At the PBE level, a neutral B vacancy in WB in C2/c (32-atom cell) shows a density of states within about 0.4 eV of the Fermi level of 0.335 states/eV per atom.
At the r²SCAN level, Sn at the Mo position (site 2 of 2) in δ-MoN in P6₃mc (4.17% Sn) shows a density of states within about 0.4 eV of the Fermi level of 0.354 states/eV per atom.
According to r²SCAN, In at the Ge position (site 2 of 4) in monoclinic Ni₇PdGe₄Si₄ in Pm (25% In) has a density of states within about 0.4 eV of the Fermi level of 0.281 states/eV per atom.
According to PBE, InGaSb2 in R3m (remark: doubtful) has a density of states within about 0.4 eV of the Fermi level of 0.051 states/eV per atom.
At the r2SCAN+D3(BJ)-ATM level, Ag shows a density of states within about 0.4 eV of the Fermi level of 0.281 states/eV per atom.
According to PBE, tetragonal TiNbO₄ (titanium niobium oxide) in P4̄2₁m (remark: doubtful: the run may have ended in a false, metastable or unconverged electronic or spin state) has a density of states within about 0.4 eV of the Fermi level of 0.509 states/eV per atom, a spin polarisation near the Fermi level of 31.30 % and a largest spin moment on one atom of 0.254 μB.
At the PBE+D3(BJ) level, Cl at the Te position (site 3 of 4) in orthorhombic WTe₂ (1 in 16) shows a density of states within about 0.4 eV of the Fermi level of 0.298 states/eV per atom.
At the revPBE level, monoclinic Pt₆NiPdSi₈ (platinum nickel palladium silicide) in Cm shows a density of states within about 0.4 eV of the Fermi level of 0.253 states/eV per atom.